DFT results

According to rev-vdW-DF2, CH3C(CH2)NC(CH3)NCCH3 on δ-Ni2Si(100), Ni-terminated, in the b < a < c axis setting has a nearest surface Ni distance from adsorbate C of 1.84 Å, a nearest surface Ni distance from adsorbate N of 1.91 Å, a nearest surface Si distance from adsorbate N of 1.90 Å, a maximum C–C bond distance in the adsorbate of 1.51 Å and a maximum C–N bond distance in the adsorbate of 1.44 Å.
At the ωB97M-V//ωB97X-D3(BJ) level, GaCl(OCH2CF3)⁻ formation by gas-phase elimination of atomic Cl from GaCl2(OCH2CF3)⁻ (remark: not checked against measurements) shows an energy of dissociation at 0 K of 2.89 eV.
At the DFT-r2SCAN level, wurtzite AlN co-doped with Ca (33.3% of cation sites) and Ta (16.7% of cation sites) (relaxed lattice parameters and positions (zero stress), one Al24Ca16Ta8N48 SQS, no configurational averaging) (remark: not checked against measurements) shows a unit-cell parameter a of 3.427 Å and a c of 5.132 Å.
According to DFT-PBEsol, rs-GaN with 25 cation% Sc (relaxed lattice parameters and positions (zero stress), one Ga36Sc12N48 SQS, no configurational averaging) (remark: the same calculation in r2SCAN+rVV10 missed its lab check) has an energy difference from the wurtzite phase, E − E_wurtzite of 455.4 meV per formula unit.
At the rev-vdW-DF2//r2SCAN+rVV10 level, the reaction H* + H* → H2(g) (recombinative desorption) at two bonded surface atoms (Ga-H and As-H) on otherwise clean GaAs(111)A-2×2 (slab model with a 1.66 nm² lateral cell) (remark: r2SCAN+rVV10 missed its lab check on barriers; a higher saddle may lie on the way) shows a forward activation energy of 1.18 eV and a reverse barrier from the adsorbed products of 1.55 eV.
According to DD-r2SCAN, N on Si's site next to interstitial C in diamond cubic Si (space group Fd-3m) (in its lowest form at each charge) has a V_rel (q = 0) of -20.2 Å3, a lower bound over defect orientations of the formation energy change per unit tensile biaxial strain in the (001) plane, defect charge 0 of 64 meV/%, a largest (most positive or least negative) strain derivative of the formation energy among defect orientations, (001) biaxial tension, q = 0 of 344 meV/%, a lowest slope of formation energy vs. tensile strain among defect orientations, uniaxial stress along [110], charge 0 of 14 meV/% and a strain derivative of the defect formation energy for uniaxial stress along [110] (tensile strain positive), charge state 0, maximum over defect orientations of 225 meV/%.
At the RPBE//rev-vdW-DF2 level, Al(CH3)2ClF(a) → Al(CH3)2F(a) + Cl(a) on RhAl(110)-Al/Rh (remark: this method puts whole depositions too far uphill) shows a reaction energy E_rxn, non-interacting separate adsorbates of -0.16 eV.
At the r2SCAN + SOC level, Ni3Hf (space group R-3m, #166) (r2SCAN-relaxed structure) shows a ρ₀λ product along a (constant mean free path approximation) of 61.3 ×10⁻¹⁶ Ω m², a ρλ along the c axis at constant λ of 28.3 ×10⁻¹⁶ Ω m² and a ratio λ/⟨σ⟩ of mean free path to direction-averaged conductivity (constant λ) of 44.1 ×10⁻¹⁶ Ω m².
According to ωB97M-V//ωB97X-D3(BJ), gaseous Zn(OH)(Me-amd) (name: (N,N'-dimethylacetamidinato)(hydroxo)zinc) has a ΔE for cation relaxation from the neutral equilibrium structure of -0.16 eV.
According to ωB97M-V/SMD//B3LYP-D4, HCl attack on a TiF3-OTi(OH)3 cluster representing TiO2 with Ti–O bond rupture in aqueous medium (3 additional explicit water molecules, 1 M preassociated etchant, incoming ligand binds to the metal first) (remark: this method missed its lab check; includes the metal's uptake of water; the metal may hold too few waters; forms with a further bridge, which can be much lower, were left out) has an electronic energy of the product complex relative to the isolated reactants of -82.4 kJ/mol.
According to transition-state theory on RPBE//r2SCAN+rVV10, the etch step (*Ge)(*GeH)2GeH + H2(g) → (*Ge)(*GeH)GeH2 + *GeH2 (H2 breaking the Ge-Ge chain bond) on hydrogen-terminated germanium (110) with one Ge-H bond per top-layer atom (simulation box with 1.36 nm² in-plane area) (remark: r2SCAN+rVV10 missed its lab check on barriers) has a log10 reaction rate (s⁻¹ per free site, from gas, 1 Torr, 25 °C) of -44.9, a log10 reaction rate (s⁻¹ per free site, from gas, 1 Torr, 250 °C) of -23.5 and a log10 reaction rate (s⁻¹ per free site, from gas, 1 Torr, 600 °C) of -12.0.
According to a mean-field microkinetic model on r2SCAN+rVV10//rev-vdW-DF2 (worse than guessing on published processes), thermal ALD of Mo on Mo(110) from MoCl4, then H2 (doses: 10 Pa for 2 s then 100 Pa for 10 s, with 5 s purges) (remark: this model missed its lab check; no growth of Mo; that may be false, as this functional puts deposition too far uphill; the outcome rests on a by-product's vapour pressure, which is very unsure) has a net number of Mo atoms deposited per unit area per cycle at 400 °C of 0.058 atoms/nm².
According to TASK, an O vacancy near the interface of amorphous SiO2 on amorphous InGaZnO4 (4.3 Å into the amorphous InGaZnO4 from interface 2, at a site bonded to 4 Zn) (remark: one site in one model; a metastable level in HSE06; the glass itself may hold the carrier; a nearby site is lower; a lower state of another sort isn't counted; not converged with the cell's size; a lower structure may be missing; the same calculation in HSE06 missed its lab check) has a Fermi level above the amorphous InGaZnO4 VBM at which charge states +2 and +1 have equal formation energy of 2.21 eV.
According to rev-vdW-DF2, Al(C2H5)Br2* on Al-terminated Al3Ta(110) (remark: this method missed its lab check) has a binding energy to the surface (negative if bound) of -2.15 eV and an energy of formation from Al(s), HBr(g), CH4(g) and H2(g) of -2.89 eV.
According to DFT-r2SCAN, N_O-Ge_Y in cubic Y2O3 (C1 geometry, q = 0) (remark: the defect has a further local mode, which wasn't calculated) has a N-Ge bond distance at the defect site of 1.828 Å and a net integrated spin magnetization of 0 μB.
At the harmonic transition-state theory on optB88-vdW//rev-vdW-DF2 level, the reaction of adsorbed cyclo[CCCH2CHCCHCH2CH] with adsorbed O to adsorbed cyclo[CCCH2CHCCCH2CH] and OH on Ir(111) (remark: the same calculation in rev-vdW-DF2 missed its lab check on barriers; a much lower path may exist) shows a log₁₀(k_1/s⁻¹), forward step, per site with θ = 1 for each adsorbed reactant, T = 200 °C of -1.2, a log₁₀(k_1/s⁻¹), forward step, per site with θ = 1 for each adsorbed reactant, T = 300 °C of 1.4, a log₁₀(k_1/s⁻¹), forward step, per site with θ = 1 for each adsorbed reactant, T = 400 °C of 3.2 and a log10 of the reverse reaction rate per site in s⁻¹ at unit coverages and 300 °C of 2.9.